VW4S8Cl2 in P3m1 by r2SCAN+rVV10 => density 6.69 g/cm^3, decomposition energy ΔE_d (compound minus competing phases) 31 meV/atom, E_coh per atom 5.44 eV atom⁻¹
Ni3O4 in Fd-3m by r2SCAN+U => density 5.84 g/cm^3, density of states at the Fermi energy 0.39 per eV per atom
LuFeSi in Pnma by r2SCAN => net magnetic moment μ 0.00 μB per atom
Rb2NdScSe4 in R-3m by HSE06 (remark: 4f levels left out) => theoretical bandgap 2.39 eV